Simulation summary

According to r²SCAN, monoclinic Mg2Cd2Se3Te in #8 has an a-axis length of 14.46 angstrom, a b of 4.364 angstrom and a cell parameter along the c axis of 7.511 angstrom.
According to PBEsol, a (010) thin film of FrNa2Bi (thickness ≈ 8 Å, indices referred to the ordered cell) has an a-axis length of 5.478 angstrom, a b of 7.856 angstrom, a mean nearest-neighbour (NN) spacing of 3.351 angstrom and a thickness between the outermost atoms of 6.597 angstrom.
According to r²SCAN, cubic BaIr2 in #212 has an a-axis length of 6.745 angstrom.
At the r²SCAN level, Ge substituting for P (next to 3 Al and 1 In) in InAl5P6 in C222 (1 in 12) shows an a-axis length of 5.523 angstrom, a b of 16.91 angstrom, a cell parameter along the c axis of 5.526 angstrom, an avg. dopant–NN distance (4 neighbors) of 2.492 angstrom and a volume change per atom of 1.204 %.